DFT results

half-Heusler TiIrAs; DFT-LDA; calculated energy gap 0.86 eV